First-principles data

- cesium beryllium phosphide (CsBeP) (space group P63/mmc, hexagonal): DFT-LDA (remark: doubtful: it includes the strain energy of another functional's geometry) formation energy -0.40 eV/atom
- SrNi2Sb2 (space group P-3m1): DFT-LDA volume 22.2 Å³/atom
- magnesium zirconium phosphide (MgZr3P) (space group Pm-3m, cubic): r2SCAN meta-GGA (remark: without LO-TO splitting) highest zone-center phonon 498 cm-1
- TiIrBi intermetallic (space group F-43m, cubic), at 2 GPa: r2SCAN meta-GGA volume 20.3 Å³/atom